- Mo$_{3}$Se$_{8}$V in Pmm2, under +4.5% shear between [001] and [010]: PBE+D2 density of states within about 0.4 eV of the Fermi level 0.284 states/eV per atom
- MoSe$_{8}$W$_{3}$ in P$\bar{6}$m2, cell parameters taken from W$_{3}$MoS$_{8}$: rVV10 bulk modulus 112 GPa
- CaLa2ZrO6 in P21/c: DFT-PBEsol volume 14.3 Å³/atom
- Al$_{2}$Ni in P$\bar{3}$m1: rev-vdW-DF2 lowest optical phonon at the zone centre (negative if imaginary) 165.7 cm⁻¹
- AgGaInPt in F$\bar{4}$3m: MACE-MPA-0 (machine-learned potential) elastic constant C11 64.07 GPa, elastic constant C12 101.9 GPa, elastic constant C44 -142.2 GPa
- AuLa$_{2}$Zn in P4/mmm, +0.8% biaxial strain parallel to (001): DFT-PBE density of states within about 0.2 eV of the Fermi level 0.951 states/eV per atom, mean in-plane stress, positive in tension 0.619 GPa
- PbBi2TiO6 in R3: MACE-MPA-0+D3(BJ) (machine-learned potential) shear modulus (Hill average) 14.58 GPa, Young's modulus (Hill average) 41.18 GPa, elastic constant C11 147.3 GPa, elastic constant C12 129.7 GPa, elastic constant C13 54.95 GPa, elastic constant C33 64.64 GPa
- Sr2SiCO6 in R32, +2% biaxial strain in the (0001) plane: DFT-PBE lowest optical phonon at the zone centre (negative if imaginary) 88.74 cm⁻¹